DFT results

HSE06-D3(BJ) on r2SCAN+rVV10 geometries run on isolated Br atom on unsupported graphene containing an SW(55-77) defect (remark: r2SCAN+rVV10 missed the one such barrier measured; bonds of the sheet break open; partly strain, at r2SCAN+rVV10's lattice constant) finished: transition-state energy for permeation relative to the free atom = 6.76 eV, ETS for penetration relative to ½ Br2 = 7.92 eV, energy relative to an adatom on the pristine sheet, at the transition state for passing through = 7.35 eV
RPBE-D3(0) on r2SCAN+rVV10 geometries run on single P atom on free-standing 1H-MoS2 (monolayer), O_S substitutional defect on the upper face (remark: r2SCAN+rVV10 missed the one such barrier measured; bonds of the sheet break open; partly strain, at r2SCAN+rVV10's lattice constant) finished: transition-state energy for permeation relative to the free atom = 2.59 eV, energy relative to an adatom on the pristine sheet, at the transition state for passing through = 3.46 eV
HSE06+rVV10 on r2SCAN+rVV10 geometries run on single Re atom on freestanding 1H-WS2 monolayer with two adjacent S column vacancies (four S atoms missing) (remark: the same calculation in r2SCAN+rVV10 missed its lab check) finished: transition-state energy for penetration relative to the free atom = -3.33 eV, transition-state energy for passing through the sheet, relative to an adatom on the pristine sheet = -2.50 eV
r2SCAN+rVV10 run on single Re atom on freestanding 1H-MoS2 monolayer with two adjacent S column vacancies (four S atoms missing) (remark: this method missed its lab check) finished: transition-state energy for penetration relative to the free atom = -3.96 eV